Calculated properties

Within HSE06, Ag₆GeSO₈ in I4₁/amd is found to have a calculated band gap of 0.79 eV.
A (0001)-oriented surface of Mg₄In₃ in P6₃/m (slab thickness = 10.6 Å) was studied in HISS, where its calculated band gap equals 0.00 eV.